First-principles data

1. Li2NaSi (space group P6_3/mmc, #194): r2SCAN net spin moment 0.00 Bohr magnetons per atom
2. SnAgSbTe3 (space group Imm2, #44): r2SCAN+rVV10 G-modulus 23 GPa, E 59 GPa
3. rutile-type MnF2: r2SCAN+rVV10 crystal density 4.00 g/cm^3, signed distance to the hull of all other phases (positive above) -159 meV/atom, cohesive energy of the solid 4.65 eV/atom [experimental value: density = 3.98 g/cm³ (single crystal), cohesive energy = 4.44 eV per atom (heats of formation)]
4. TaFe4Al8 (space group I4/mmm): r2SCAN net spin moment 0.52 Bohr magnetons per atom
5. YSc5Ni2 (space group P21/m): PBE V/N 21.6 Å³/atom
6. Ni5Li11O16 (space group Cm, #8): r2SCAN+U (remark: the magnetic order is undecided) largest atomic magnetic moment 0.67 μB, magnetic polarization J 0.00 T, E(lowest non-FM order) − E(FM) -1 meV per magnetic atom
7. PdNd2As2 (space group P6_3/mmc, #194): r2SCAN V/N 24.0 Å³/atom
8. Nb3Ta2B6 (space group Cmmm, #65): PBE V/N 10.8 Å³/atom